DFT results

Formula & Symmetry & System & Theory & Remark & Result \\
\hline
LiCu2Sn & P63/mmc & (11-20) surface & DFT (r2SCAN) & on (11−20), nearest to Cu and Li & r²SCAN barrier height ΔE‡ for dissociating adsorbed CO$_{2}$ 0.98 eV; dissociative adsorption barrier of gas-phase CO$_{2}$ (r2SCAN) 0.253 eV; r²SCAN co-adsorption energy of adjacent CO$_{2}$ fragments -0.51 eV; r2SCAN saddle-point energy for CO$_{2}$ dissociation 0.25 eV \\
(30$\bar{3}$1) LaGaBi$_{2}$ surface & No. 191 & - & DFT (r2SCAN) & on (30−31), C next to Bi and La, O to La & r²SCAN barrier height ΔE‡ for dissociating adsorbed CO$_{2}$ 1.03 eV; r²SCAN co-adsorption energy of adjacent CO$_{2}$ fragments -1.00 eV; r2SCAN saddle-point energy for CO$_{2}$ dissociation -0.49 eV \\
(02$\bar{2}$1) CaMg$_{2}$Ni$_{9}$ surface & No. 166 & - & DFT (r2SCAN) & on (02−21), C next to Ni, O to Ca, Mg and Ni & r²SCAN barrier height ΔE‡ for dissociating adsorbed CO$_{2}$ 0.58 eV; r2SCAN saddle-point energy for CO$_{2}$ dissociation -1.43 eV \\